We ran DFT (PBE) on CaMg3F8 in Pm-3m and found that its crystallographic density D_x is 3.258 g cm⁻³, its mean nearest-neighbour distance is 2.206 Å, its lattice parameter a is 5.131 Å, its average distance between Ca and its 8 nearest neighbours is 2.295 Å and its average distance between Mg and its 8 nearest neighbours is 2.198 Å.
When D03 Fe₃Ni is calculated with DFT (PBEsol), the crystallographic density D_x is 8.460 g cm⁻³, the mean nearest-neighbour distance is 2.434 Å, the lattice parameter a is 5.621 Å, the average distance between Fe and its 8 nearest neighbours is 2.434 Å and the average distance between Ni and its 8 nearest neighbours is 2.434 Å.